Compound; Method; lg(k_rev/s⁻¹) at 300 °C, site-normalised, unit coverages; Common logarithm of the reaction probability per molecule striking the surface from the gas at 300 °C
the reaction C6H6* → cyclo[CCHCHCHCHCH]* + H* on Si-terminated Mo3Si(110); harmonic transition-state theory on RPBE//rev-vdW-DF2; 11.2; -13.7
reaction C2H6* → 2 CH3* on Mo/N-terminated β-Mo2N(001); harmonic transition-state theory on RPBE//rev-vdW-DF2; -7.0; -27.0